Task: estimate the PW6B95-D3(BJ)//ωB97X-D3(BJ) result for the gas-phase reaction Hf(CH3O)(MeCp)2(CH3) + HOSiH2OSiH2OH → Hf(OSiH2OSiH2OH)(CH3O)(MeCp)2 + CH4 (path: direct proton transfer from the second OH; second reactant: a molecular model of a pair of neighbouring silanols; surface modeled: silica) (remark: not checked against measurements).
Answer: 298 K activation enthalpy for the singlet channel measured from the separated-reactant asymptote -7.0 kJ/mol

Q: What does ωB97M-V//ωB97X-D3(BJ) give for the gas-phase ligand exchange RuH2(O)F2 + SiH4 → RuH3(O)F + SiH3F (remark: not checked against measurements; a species has a lower, rearranged form)?
A: The 298 K activation enthalpy for the singlet channel measured from the separated-reactant asymptote is 30.7 kJ/mol.